[r²SCAN] LaAu2Ge2 (I4/mmm): net moment = 0.00 μB/atom
[r2SCAN+rVV10] K₂GeP₂ (Ibam): net moment = 0.00 μB/atom
[r2SCAN+rVV10] cubic K₂Sn₂O₃: energy above competing phases = -50 meV/atom
[r²SCAN] Cs2ZnGeSe4 (C2): energy of formation = -1.02 eV/atom
[r²SCAN] Bi3GaMo2O12 (P-4), (001) surface: ionization energy = 7.28 eV
[r2SCAN+rVV10] scheelite-type RbReO₄ (123) surface: surface energy = 0.34 J/m2
[r²SCAN] Rb₃Sc₈S₁₂ (P2/m): net moment = 0.00 μB/atom
[r2SCAN+rVV10] KIr₄Sb₁₂ (100) surface (Im3̄): surface energy = 0.98 J/m2
[r²SCAN] LaReBeB₃ (110) surface (Cmmm): surface energy = 1.81 J/m2
[r2SCAN+rVV10] PbVO₃(OH) (Pc): volume = 14.0 Å³/atom
[r²SCAN] NiIrPd₆ (Fm3̄m): volume = 14.4 Å³/atom
[r²SCAN] Ba₃AgPb₃ (C2/m): density = 7.22 g/cm³, energy above competing phases = 21 meV/atom, cohesive energy = 3.15 eV/atom, states at Fermi level = 0.39 per eV per atom